* Pca2₁ Hf0.5Zr0.5O2 with 6.25% La on cation sites, compensated by vacancies on 1.56% of O sites, (111) epitaxial film, 0% biaxial strain, alloy modeled by one Hf15Zr15La2O63 SQS, polarization reversal of 32 formula units along the lowest path found without constraints: HSE06 on r2SCAN+rVV10 geometries (remark: not checked against measurements) switching barrier 53.1 meV per formula unit